First-principles data

DFT (LDA) gives orthorhombic V3Cr2W7 [Immm] ((100) biaxial strain, ε = +1.2%) a D(E) averaged from about 0.4 eV below to about 0.4 eV above E_F of 0.540 states/eV per atom.